Simulation summary

When NiAs-type IrSn (space group P63/mmc, No. 194) is calculated with phonons alone in r2SCAN, at 300 K, the r2SCAN electron mean free path at room temperature is 12.2 nm.
We ran r2SCAN+D3 on PbFCl-type SrClF and found that its total magnetic moment per atom is 0.00 μ_B/atom.
When NaLaO2 (space group I41/amd, No. 141) is calculated with GW (G0W0 from r2SCAN), the calculated bandgap energy is 5.34 eV.
When MgZnF4 (space group P21/c, No. 14) (temperature: 300) is calculated with Boltzmann equation in r2SCAN, the orientationally averaged κ_lat at room temperature from r2SCAN is 7.97 W/m·K, the lattice contribution to the thermal conductivity along the least conducting axis at room temperature, calculated by solving the BTE with the r²SCAN functional is 7.03 W/m·K, the κL,max/κL,min at room temperature (r2SCAN, BTE) is 1.35 and the wave-like tunneling fraction of the lattice thermal conductivity at room temperature from the Boltzmann transport equation with r2SCAN is 7 %.
We ran r2SCAN on CsScHf2O6 (space group Imm2, No. 44) and found that its E_compound − E_competing phases is 10 meV atom⁻¹.
We ran r2SCAN+rVV10 on NbHSe2 (space group R3m, No. 160) and found that its conduction-band density of states effective mass is 2.10 m_0, its lightest principal electron mass is 0.59 m_0, its largest principal value of the conduction-band effective mass tensor is 0.70 m_0, its CB to CB+1 separation ΔE at the CBM k-point is 1.03 eV, its m*_DOS,h is 2.74 m_0 and its minimum eigenvalue of the hole effective-mass tensor is 0.92 m_0.
We ran r2SCAN on Li2IrGa3 (space group P-3m1, No. 164) and found that its volume is 13.8 Å³/atom.
We ran rev-vdW-DF2 on PbGeBr2Cl2 (space group P1) and found that its volume is 29.7 Å³/atom.
We ran r2SCAN on NaZn2ScS4 (space group P3m1, No. 156) and found that its theoretical density is 3.41 g cm⁻³, its E_compound − E_competing phases is 10 meV atom⁻¹ and its E_coh is 3.97 eV/atom.
When CsAgBrCl (space group P4/nmm) is calculated with r2SCAN+rVV10, the calculated smallest direct band-gap energy Eg,dir is 3.02 eV.
When AgZn4Te4Br (space group Cm, No. 8) is calculated with r2SCAN+rVV10, the theoretical density is 5.61 g cm⁻³, the E_compound − E_competing phases is 41 meV atom⁻¹ and the E_coh is 2.64 eV/atom.
We ran r2SCAN on Zr2BS MAX phase and found that its theoretical density is 5.66 g cm⁻³, its E_compound − E_competing phases is -53 meV atom⁻¹ and its density of states at the Fermi level is 0.40 per eV per atom.